DFT results

Compound; Space group; Case; Functional; Remark; Result
Au2CdSnSeSTe2; Cm; -; r2SCAN; -; "crystallographic density D_x 7.069 g/cm3; average nearest-neighbor distance 2.546 angstrom; cell parameter a 8.651 angstrom; b-axis length 8.826 angstrom; c-axis lattice parameter 7.461 angstrom; cell angle beta (conventional cell) 125.2 °"
Hg3Ga3TeSe2I3; P31m; -; PBEsol+D4; -; volume per atom 29.1 Å3/atom
Ag2HgGeTe2S2; C2; -; PBEsol; -; E_form -0.14 eV/atom
Pb5S4Te; R-3m; -1% biaxial strain in the (11-20) plane; HSE06; -; calculated bandgap energy 0.78 eV
BeZnSnSiAs4; I-4; -; PET-MAD-S 1.6+D3(BJ) (machine-learned potential); -; "G_VRH 43.80 GPa; polycrystalline Young's modulus (Hill) 108.5 GPa; elastic stiffness constant C11 107.3 GPa; elastic stiffness constant C12 48.93 GPa; elastic stiffness constant C13 49.44 GPa; elastic stiffness constant C33 112.7 GPa"
AuCu4Ag; F-43m; in the unit cell of AuCu4In; PBEsol; -; near-Fermi-level density of states (DOS, window half-width ≈ 0.2 eV) 0.336 states/eV per atom
Zr2N; P-3m1; -; SevenNet-0 (machine-learned potential); -; E_form -1.26 eV/atom
Pt2Zn2Sn; P-3m1; -; SevenNet-0 (machine-learned potential); -; softest optical mode frequency at q = 0 (negative if unstable) 66.17 cm-1
MgHgGe2As4; I-4; +2.4% uniaxial strain along [001]; r2SCAN; -; softest optical mode frequency at q = 0 (negative if unstable) 42.94 cm-1
Mg2Hg2ZnS5; I-4m2; -; MACE-MPA-0 (machine-learned potential); -; "elastic stiffness constant C44 28.88 GPa; Poisson's ratio (Hill) 0.341; longitudinal sound velocity v_l (polycrystalline) 4.168 km s⁻¹; transverse elastic wave velocity in the polycrystal 2.046 km s⁻¹; elastic Debye temperature θ_D 237.0 K"
Sn3Si5; R3m; -; PBEsol; -; softest optical mode frequency at q = 0 (negative if unstable) 33.99 cm-1
As3PTe6; Pm; -; r2SCAN; doubtful: it includes the strain energy of another functional's geometry; E_form 0.07 eV/atom
CoPdNi4; P3m1; -1.2% uniaxial deformation along [11-20]; r2SCAN; -; softest optical mode frequency at q = 0 (negative if unstable) 61.85 cm-1
NbOsBi; F-43m; -; HSE06; -; calculated bandgap energy 1.03 eV
HgCd2STe2; Cm; -; SCAN+rVV10; -; volume per atom 30.9 Å3/atom
hafnium monosilicide; Cmcm; -; PET-OMAD-S (machine-learned potential); without LO-TO splitting; highest optical phonon frequency at Γ 399 cm-1